- Ti2CoIr2AuAl2 (P-4m2): DFT (r2SCAN) nearest neighbours (Ti–Co) 2.60 Å, nearest neighbours (Ti–Ir) 2.60 Å, nearest neighbours (Co–Al) 2.62 Å, nearest neighbours (Ir–Al) 2.62 Å, nearest neighbours (Au–Al) 2.70 Å
- nickel gallium arsenide (Ni₂GaAs) (#14): DFT (r2SCAN) nearest neighbours (Ni–As) 2.30 Å, nearest neighbours (Ni–Ga) 2.36 Å
- Y6Sb5S (C2/m): r²SCAN+rVV10 nearest neighbours (Y–S) 2.95 Å, nearest neighbours (Y–Sb) 3.04 Å
- YScAu2 (Amm2): DFT (r2SCAN) nearest neighbours (Y–Au) 2.89 Å, nearest neighbours (Au–Au) 2.95 Å, nearest neighbours (Sc–Au) 2.95 Å
- Ac₂(CN₂)S₂ (#12): DFT (r2SCAN) nearest neighbours (C–N) 1.23 Å, nearest neighbours (Ac–N) 2.77 Å, nearest neighbours (Ac–S) 2.98 Å
- ThSc₃Ru₄ intermetallic (#166): DFT (r2SCAN) nearest neighbours (Sc–Ru) 2.68 Å, nearest neighbours (Th–Ru) 2.84 Å
- La₃Pt₄Ge₂Si₂ (#71): DFT (r2SCAN) nearest neighbours (Pt–Si) 2.39 Å, nearest neighbours (Pt–Ge) 2.51 Å, nearest neighbours (La–Ge) 3.21 Å
- yttrium germanide (Y₂Ge₉) (#59): DFT (r2SCAN) nearest neighbours (Ge–Ge) 2.48 Å, nearest neighbours (Y–Ge) 2.93 Å
- potassium osmium oxide (K₄OsO₄) (#12): DFT (r2SCAN) nearest neighbours (Os–O) 1.89 Å, nearest neighbours (K–O) 2.64 Å
- cesium mercury chloride (Cs₆Hg₂Cl) (#14): DFT (r2SCAN) nearest neighbours (Cs–Cl) 3.43 Å, nearest neighbours (Cs–Hg) 3.85 Å
- Zr₂Ti₂Co intermetallic (#12): DFT (r2SCAN) nearest neighbours (Ti–Co) 2.32 Å, nearest neighbours (Ti–Ti) 2.60 Å, nearest neighbours (Zr–Co) 2.63 Å
- PdAuSn₄ intermetallic (#14): DFT (r2SCAN) nearest neighbours (Pd–Sn) 2.69 Å, nearest neighbours (Au–Sn) 2.74 Å
- Zr₃NiPdPtAl₃ (#174): DFT (r2SCAN) nearest neighbours (Ni–Al) 2.47 Å, nearest neighbours (Pd–Al) 2.73 Å, nearest neighbours (Pt–Al) 2.74 Å, nearest neighbours (Zr–Pt) 2.80 Å
- thallium silver copper bromide (TlAgCuBr₃) (#11): r²SCAN+rVV10 nearest neighbours (Cu–Br) 2.43 Å, nearest neighbours (Ag–Br) 2.77 Å, nearest neighbours (Tl–Br) 3.22 Å
- C₁₃H₁₄ClN₃O₂ (#4): r²SCAN+rVV10 nearest neighbours (H–O) 0.97 Å, nearest neighbours (C–H) 1.08 Å, nearest neighbours (N–N) 1.13 Å, nearest neighbours (C–O) 1.22 Å, nearest neighbours (C–C) 1.39 Å, nearest neighbours (C–Cl) 1.74 Å
- Pd₈Se₂S (#12): DFT (r2SCAN) nearest neighbours (Pd–Se) 2.47 Å, nearest neighbours (Pd–S) 2.49 Å
- LaCoIr intermetallic (#12): DFT (r2SCAN) nearest neighbours (Co–Co) 2.53 Å, nearest neighbours (Co–Ir) 2.61 Å, nearest neighbours (La–Ir) 3.03 Å
- YMoN2 (Pnma): DFT (r2SCAN) nearest neighbours (Mo–N) 2.11 Å, nearest neighbours (Y–N) 2.34 Å
- palladium silver arsenide (Pd₂AgAs) (#123): DFT (r2SCAN) nearest neighbours (Pd–As) 2.66 Å, nearest neighbours (Pd–Ag) 2.85 Å
- BaYbCdP2 (Cmc21): r²SCAN+rVV10 nearest neighbours (Cd–P) 2.58 Å, nearest neighbours (Yb–P) 2.81 Å, nearest neighbours (Ba–P) 3.22 Å
- KPt4B4 (I4/m): DFT (r2SCAN) nearest neighbours (Pt–B) 2.09 Å, nearest neighbours (K–B) 3.28 Å
- Rh₂PdZn₃ intermetallic (#65): DFT (r2SCAN) nearest neighbours (Rh–Zn) 2.58 Å, nearest neighbours (Pd–Zn) 2.60 Å
- La₂PtZn₃Al₄ intermetallic (#115): DFT (r2SCAN) nearest neighbours (Pt–Al) 2.52 Å, nearest neighbours (Zn–Al) 2.52 Å, nearest neighbours (La–Zn) 3.29 Å
- RaH2SiP4O14 (P-1): DFT (r2SCAN) nearest neighbours (H–O) 1.02 Å, nearest neighbours (P–O) 1.50 Å, nearest neighbours (Si–O) 1.75 Å, nearest neighbours (Ra–O) 2.75 Å